DFT results

Formula  Space group  Case  Functional  Remark  Result
Pt7Cu  No. 225  biaxial ε_∥ = +1%, (001) plane  MEAM (force field)  -  energy relative to the unstrained cell 1.997 meV/atom; mean in-plane stress, positive in tension 2.113 GPa
hexagonal BaTiSe3  -  +1% axial strain in the [0001] direction  DFT-PBEsol  -  energy relative to the unstrained cell 0.622 meV/atom; uniaxial stress, positive in tension 0.889 GPa
In2Ga2P3As  No. 6  biaxial ε_∥ = +1.5%, (001) plane  GFN1-xTB (tight binding)  -  energy relative to the unstrained cell 4.107 meV/atom; mean in-plane stress, positive in tension 1.760 GPa
C6Br6  No. 14  biaxial ε_∥ = +1.5%, (100) plane  CHGNet 0.3.0+D3(BJ) (machine-learned potential)  doubtful: it relaxed to a cell whose proportions differ from the given one's by over 8%  energy relative to the unstrained cell 0.202 meV/atom; mean in-plane stress, positive in tension 0.136 GPa